formula	symmetry	measured	functional	remark	E_f [eV per atom]
Cu3 Ni4	R3	-	vdW-DF-cx	doubtful: it includes the strain energy of another functional's geometry	0.0
TaZr2W3C3	P3m1	-	r²SCAN	-	-0.4
Hf3STe5	P3m1	-	BEEF-vdW	-	-0.9
Mo1 Pt3 Se2 Te6	P3m1	-	SCAN	doubtful: it includes the strain energy of another functional's geometry	-0.1
Al1 In4 P3 Sb2	Cm	-	LDA	-	-0.2
C1 Ge1 Si3	R3m	-	PBEsol	-	0.4
ordered BaS0.2Se0.8	Immm	-	OFR2	-	-2.2
Fe2 Mn1 N1 Zn1	P4/mmm	-	PBEsol	-	-0.3
As2 Cu1 In3 Se2	P-4m2	-	r²SCAN	-	-0.5
N2 O1 Ta1 Y1	Ima2	-	WC	doubtful: it includes the strain energy of another functional's geometry	-2.3
Ag2 Cd1 Se4 Si1	I-42m	-	r²SCAN	-	-0.4
Ga1 Zn1 Zr6	P-6m2	-	PET-OMat-S (machine-learned potential)	-	-0.2
TeO2	Aea2	TeO2 (P41212): formation enthalpy = -77.75 kcal/mol (298 K)	r2SCAN+rVV10	-	-0.9
WC-type molybdenum mononitride	-	MoN (phase not stated): formation enthalpy = -70 kJ/mol, or -0.363 eV/atom	PET-OMat-S (machine-learned potential)	-	-0.4
Ag1 Mg1 Sn2 Sr1	I-4m2	-	PBEsol+D3(BJ)	-	-0.5
ordered Ba2Sb0.75P0.25	Amm2	-	TM	doubtful: it includes the strain energy of another functional's geometry	-0.9
Bi4 Cl1 I3 Se4	Cm	-	LDA	-	-0.6
In1 N1 Ti1 Y2	P4/mmm	-	TM	-	-1.0
Au1 In2 La1 O6	P-1	-	HSE06	-	-1.6
As2 Ga3 In1 Sb2	Pmm2	-	LDA+SOC	-	-0.2
Ge2 W1	I4/mmm	-	PET-OMat-S (machine-learned potential)	-	0.1
Ag1 Cd2 In1 Se4	Cm	-	r2SCAN+D3(BJ)-ATM	-	-0.6
Pt1 Rh1 Si1	F-43m	-	MACE-MPA-0 (machine-learned potential)	-	-0.8
Al3 As2 Cu1 Te2	P-4m2	-	rSCAN	doubtful: it includes the strain energy of another functional's geometry	-0.5